First-principles data

PBE0-D3(BJ) gives the gas-phase reaction WI6 → WI5 + I an initial-state W-I bond length for the ligand that is lost of 2.679 Å, a total WMBO to the leaving ligand of 0.98, a relaxed bond force constant k_relaxed for the bond that dissociates of 111 N/m, a Σq_Bader over the atoms of the leaving ligand, reactant state of -0.28 e and an unrelaxed electronic dissociation energy of 188 kJ/mol.
PBE0-D3(BJ) predicts that the gas-phase reaction WI3 → WI2 + I has an initial-state W-I bond length for the ligand that is lost of 2.576 Å, a total WMBO to the leaving ligand of 1.07, a relaxed bond force constant k_relaxed for the bond that dissociates of 203 N/m, a Σq_Bader over the atoms of the leaving ligand, reactant state of -0.38 e and an unrelaxed electronic dissociation energy of 332 kJ/mol.
PBE0-D3(BJ) gives the gas-phase reaction WOI4 → WOI3 + I an initial-state W-I bond length for the ligand that is lost of 2.667 Å, a total WMBO to the leaving ligand of 0.93, a relaxed bond force constant k_relaxed for the bond that dissociates of 128 N/m, a Σq_Bader over the atoms of the leaving ligand, reactant state of -0.32 e and an unrelaxed electronic dissociation energy of 235 kJ/mol.